Crystal & Symmetry & Case & Theory & Remark & Formation energy (charge +2, Fermi level at VBM) [eV] & Formation energy (charge +1, Fermi level at VBM) [eV] & Formation energy (charge 0, Fermi level at VBM) [eV] \\
\hline
tetragonal Rb₂CdCl₄ (rubidium tetrachlorocadmate) & I4/mmm & interstitial Cd, in the growth regime where the defect forms most readily & r2SCAN+rVV10 with HSE06 band edges & further charges may be stable & -4.94 & -1.27 & 1.50 \\